DFT results

At the PBEsol level, TaVCo4 (F-43m) (-2.4% uniaxial strain along [001]) (remark: doubtful) shows a magnetization M of 0.07 μ_B/atom.
According to PBEsol, H3Cu2O3Br (R-3m) has a cell volume per atom of 10.8 Å³ per atom.
According to HSE06, MnZnTe2 (P-3m1) (remark: not the ground state) has a maximum local spin moment of 4.407 Bohr magnetons.
At the MACE-MPA-0 (machine-learned potential) level, SnPbGe2 (Pmm2) shows a cell volume per atom of 30.5 Å³ per atom.
At the PBEsol level, sodium cobalt silicate (C2/m) shows a magnetization M of 0.38 μ_B/atom.
According to GFN1-xTB (tight binding), Ga5P3AsSb (Cm) has a modulus of rigidity (Hill average) of 31.35 GPa, an aggregate Young's modulus Y (VRH) of 80.69 GPa, a polycrystalline Poisson's ratio ν (Hill average) of 0.287, a theoretical Vickers hardness (H_v, empirical model) of 4.733 GPa, an isotropic aggregate V_P of 4.873 km/s and an aggregate shear-wave velocity V_S of 2.663 km/s.
At the PBEsol level, ordered In0.8Ga0.2As (Imm2) shows a cell volume per atom of 27.1 Å³ per atom.
According to optB88-vdW, hafnium disulphide (P6_3mc) has a modulus of rigidity (Hill average) of 23.70 GPa, an aggregate Young's modulus Y (VRH) of 59.50 GPa, a C11 of 145.4 GPa, a C12 of 28.81 GPa and a C13 of 11.54 GPa.
According to rVV10, Al2B2N3As (Pmm2) has an average electron effective mass of 0.41 m0.
At the rSCAN level, Ag2GaAlO4 (C2/m) (on the lattice of Na2GaAlO4) shows an average electron effective mass of 0.29 m0.
According to PET-OMat-S (machine-learned potential), PdPtGeSi (Pm) has a modulus of rigidity (Hill average) of 52.42 GPa and an aggregate Young's modulus Y (VRH) of 139.8 GPa.
At the PBEsol level, Pb2HfRuO6 (Fm-3m) shows a magnetization M of 0.20 μ_B/atom.
At the r²SCAN level, Ta6NbC7 (Immm) (-1% biaxial strain in the (010) plane) shows a cell volume per atom of 10.9 Å³ per atom.
According to CHGNet 0.3.0+D3(BJ) (machine-learned potential), Sc3In2AlN6 (P3m1) (-0.75% biaxial strain in the (0001) plane) has a cell volume per atom of 11.0 Å³ per atom.
At the HSE06@PBE level, an atomically thin sheet of ordered SnS0.5Te0.5 shows an ionization potential (IP) of 4.18 eV.
According to rev-vdW-DF2, phosphorus triiodide (R-3) (-1.5% uniaxial strain along [1-100]) has a strain energy E_s of 0.659 meV per atom and an axial stress under uniaxial loading (tensile positive) of -0.364 GPa.